{"compound": "TiO2-B", "method": "HSE03", "theoretical band-gap energy [eV]": 4.05, "expt.": "band gap = 3.0 eV (TiO2 (B), n-type)"}
{"compound": "monoclinic PbMnCl2I2", "space_group": "P2/m, monoclinic", "system": "two-dimensional (2D) nanosheet, N = 2 layers", "method": "HSE06 hybrid DFT", "highest spin moment of any atom [μB]": 4.563}